DFT results

FeCoAl4O8 in F-43m, on the lattice of CdCoAl4O8 / hybrid DFT (HSE06) / maximum site-projected spin moment: 3.648 μ_B
TlCrO2Cl2 in Pmm2, spins alternating (010) planes / r2SCAN+rVV10 / maximum site-projected spin moment: 2.587 μ_B / total energy with respect to the ferromagnetically initialized calculation: 19.15 meV per Cr atom